Crystal & Symmetry & Case & Method & Remark & Result \\
\hline
KNa2PO3S & Cm, No. 8 & - & r2SCAN & without LO-TO splitting & top zone-centre optical mode 1055 1/cm \\
Al5P3As2 & R3m, No. 160 & -1.2% isotropic strain within the (0001) plane & HSE06 & - & computed E_g 1.94 eV \\